At the r2SCAN+rVV10 level, the reaction O-H* + WF6 → O-WF5* + HF (first ligand exchange) on α-quartz SiO2(10-10) at a vicinal silanol density of 7.6 nm⁻² (surface cell area 1.31 nm²) shows a Bader charge of the reacting W atom at the transition state of 3.46 e and a Bader charge of the reacting F atom at the transition state of -0.69 e.
According to r2SCAN+rVV10, the etch step SOCl2(g) → 2 Cl (each on 1 W) + SO (on 1 O) (SOCl2 breaking its S-Cl bond) on unmodified (001) face of monoclinic-phase WO3 (surface unit cell of 1.08 nm²) has a Bader charge of the reacting W atom at the transition state of 3.12 e, a Bader charge of the reacting O atom at the transition state of -0.91 e, a Bader charge of the reacting S atom at the transition state of 1.93 e and a Bader charge of the reacting Cl atom at the transition state of -0.56 e.